crystal	symmetry	method	density of states at the Fermi energy [per eV per atom]
AuTaTe5	Cmcm, No. 63	r²SCAN+rVV10	0.29
ZrMoFe	Amm2, No. 38	r2SCAN meta-GGA	0.72
CaLa5Se6	C2/m, No. 12	r²SCAN+rVV10	0.49
VRuP	P-62m, No. 189	r2SCAN meta-GGA	0.58
NiPtGa	P6_3/mmc, No. 194	r2SCAN meta-GGA	0.30
SrNiCuAl5	Imm2, No. 44	r2SCAN meta-GGA	0.26
TaVCo	Amm2, No. 38	r2SCAN meta-GGA	0.87
CaLa4Y3Te8	R-3m, No. 166	r²SCAN+rVV10	0.57